1. an extra Ru atom in amorphous La2Si2O7, charge +2, mean over cells: HSE06 on r2SCAN geometries (remark: not checked against measurements; a learned potential made the glass) barrier to migrate 10 Å from its lowest site 2.84 eV
2. a-Al2O3 (7.2 OH/nm²), reaction O-H* + benzaldehyde → O-(benzaldehyde·H)*, 1.11 nm² slab cell, gas phase at 10 Pa: transition-state theory on rev-vdW-DF2//r2SCAN+rVV10 (remark: this method missed its lab check on sticking probabilities; a higher saddle may lie on the way; no saddle was found; one patch of a glass that a learned potential made; other bonds change too; the path is probably at a poor site; the slab has a lower form) log10 of the forward rate per site in s⁻¹, ignoring the reverse reaction (250 °C) 3.7